DFT results

Task: estimate the N12 result for nitrogen-site selenium in Hf3Zn3N (#227) (1 in 4) (remark: doubtful: it includes the strain energy of another functional's geometry).
Answer: substitution energy 2.99 eV

Q: What does r2SCAN give for titanium-site iron in Zr3TiN (#166) (1 in 7) (remark: doubtful: the cells may be in different spin or electronic states, so their differences needn't come from the stated change)?
A: The substitution energy is 0.26 eV.

Task: estimate the MACE-MPA-0 (machine-learned potential) result for platinum-site lead (next to 11 Fe and 1 Mn) in MnFe8Pt3 (#10) (1 in 6) (remark: not the ground state).
Answer: substitution energy 2.14 eV

Q: What does LDA give for Ga substituting for Au in Sc2AuAg3 (P4mm) (1 in 4) (remark: doubtful: it includes the strain energy of another functional's geometry)?
A: The substitution energy is 0.64 eV.

Task: estimate the r2SCAN result for scandium-site tantalum (site 2 of 3) in LaSc3Zn4 (#123) (1 in 12).
Answer: substitution energy 2.01 eV

Task: estimate the r²SCAN+SOC result for indium-site tin in Pd3Cu3In2 (#47) (1 in 8) (remark: doubtful: it includes the strain energy of another functional's geometry).
Answer: substitution energy 0.30 eV

Task: estimate the PET-OMAD-S (machine-learned potential) result for hafnium-site titanium in HfRuPdGa (#119) (1 in 8).
Answer: substitution energy 0.10 eV

Task: estimate the SevenNet-l3i5 (machine-learned potential) result for silver-site mercury in BeAg2SnTe4 (#121) (1 in 8).
Answer: substitution energy -0.14 eV

Task: estimate the TM result for P substituting for S (site 1 of 3) in HfSnS3Se (Imm2) (1 in 12) (remark: doubtful: it includes the strain energy of another functional's geometry).
Answer: substitution energy 2.58 eV

Task: estimate the PBEsol result for Sn substituting for Ta in a sheet of PtTa2Se6 (1 in 6) (remark: doubtful).
Answer: substitution energy 3.05 eV

Q: What does PET-MAD-S 1.6 (machine-learned potential) give for silicon-site tin in Ba2SiSe4 (#11) (1 in 4)?
A: The substitution energy is 0.84 eV.

Q: What does LDA give for silver-site calcium in LaAgOSe (#129) (1 in 8) (remark: doubtful: it includes the strain energy of another functional's geometry)?
A: The substitution energy is -1.33 eV.

Task: estimate the HSE06 result for magnesium-site cadmium (site 1 of 2) in Mg3Pt12Ge (#123) (1 in 6) (remark: doubtful: it includes the strain energy of another functional's geometry).
Answer: substitution energy 1.70 eV

Q: What does HSE06 give for Ca substituting for Sr in Sr2Pd3GaGe4 (C222) (1 in 6) (remark: doubtful: it includes the strain energy of another functional's geometry)?
A: The substitution energy is 0.11 eV.

Task: estimate the HSE06 result for copper-site indium (site 2 of 2) in Cu3AsS4 (#31) (1 in 12) (remark: doubtful: it includes the strain energy of another functional's geometry).
Answer: substitution energy 1.37 eV

Q: What does r2SCAN give for zinc-site bismuth (site 1 of 3) in MgCdZn6S8 (#111) (1 in 12)?
A: The substitution energy is 3.64 eV.

Q: What does r²SCAN+D3(BJ) give for sulfur-site phosphorus (next to 3 Hg and 1 Zn) in HgZn3S3Te (#156) (1 in 12)?
A: The substitution energy is 1.29 eV.

Q: What does r²SCAN+D3(BJ)-ATM give for Sr substituting for Rb in Cs3RbHg2Sn2 (Pm) (1 in 4)?
A: The substitution energy is 0.06 eV.

Task: estimate the PBEsol result for substitutional bismuth (site 1 of 2) in Ge (#96) (1 in 48).
Answer: substitution energy 0.87 eV

Q: What does SCAN+rVV10 give for zinc-site gold (site 2 of 3) in Ca2Pt3PdZn4 (#115) (1 in 16) (remark: doubtful: it includes the strain energy of another functional's geometry)?
A: The substitution energy is 0.64 eV.

Task: estimate the r2SCAN result for tungsten-site niobium in Zr3WN6 (#36) (1 in 4) (remark: doubtful).
Answer: substitution energy 0.59 eV

Task: estimate the PBEsol result for magnesium-site manganese in Mg2C (#225) (1 in 32).
Answer: substitution energy 1.04 eV

Task: estimate the LDA result for sulfur-site arsenic (site 2 of 7) in Hf2Nb2S7Te (#8) (1 in 14) (remark: doubtful: it includes the strain energy of another functional's geometry).
Answer: substitution energy 1.78 eV

Q: What does HSE06 give for aluminum-site germanium (site 3 of 5) in InAl5N4P2 (#8) (1 in 15) (remark: doubtful: it includes the strain energy of another functional's geometry)?
A: The substitution energy is 2.56 eV.

Q: What does MACE-MPA-0 (machine-learned potential) give for selenium-site bromine in SnSe (#139) (1 in 18)?
A: The substitution energy is -0.39 eV.

Task: estimate the r2SCAN result for cobalt-site copper in Mn2CoZn (#99) (1 in 8) (remark: doubtful: it includes the strain energy of another functional's geometry).
Answer: substitution energy 1.00 eV

Q: What does r²SCAN+rVV10 give for Cd substituting for In in InGaBAs3 (Imm2) (1 in 5) (remark: doubtful: it includes the strain energy of another functional's geometry)?
A: The substitution energy is 0.50 eV.

Task: estimate the r²SCAN+rVV10 result for W substituting for Cu in Cu2ZnSnSe4 (I-42m) (1 in 8) (remark: doubtful: it includes the strain energy of another functional's geometry).
Answer: substitution energy 3.46 eV

Task: estimate the r2SCAN result for indium-site magnesium in LaCuIn (#157) (1 in 9).
Answer: substitution energy 0.79 eV

Q: What does r²SCAN+SOC give for platinum-site gold (next to 4 Ge, 3 Pd and 3 Pt) in PdPt2NiGe2 (#156) (1 in 12)?
A: The substitution energy is 0.89 eV.

Q: What does PET-OMat-S (machine-learned potential) give for selenium-site bromine (site 2 of 3) in Pt5Se6Te4 (#2) (1 in 12) (remark: doubtful: it includes the strain energy of another functional's geometry)?
A: The substitution energy is 0.42 eV.

Q: What does HSE06 give for boron-site chlorine in WB (#15) (1 in 14)?
A: The substitution energy is 7.30 eV.